First-principles data

N12 run on TaTi2C2N (No. 164) (remark: doubtful: it includes the strain energy of another functional's geometry) finished: formation energy = -1.07 eV per atom
hybrid DFT (HSE06) run on In3Ag8 (No. 12) (remark: doubtful: it includes the strain energy of another functional's geometry) finished: formation energy = -0.07 eV per atom
r2SCAN+rVV10 run on CoFCl (No. 11) finished: formation energy = -1.62 eV per atom
MS0 run on InBaTeO6 (No. 149) (remark: doubtful: it includes the strain energy of another functional's geometry) finished: formation energy = -1.71 eV per atom
DFT-PBEsol run on NiCs2Cl5 (No. 107) finished: formation energy = -1.36 eV per atom
PET-OMat-S (machine-learned potential) run on AlPd2Sr (No. 166) finished: formation energy = -0.75 eV per atom
rVV10 run on Hf4Se7S (Pm) finished: formation energy = -1.32 eV per atom
DFT-PBEsol run on InNa4Br5 (No. 87) finished: formation energy = -1.46 eV per atom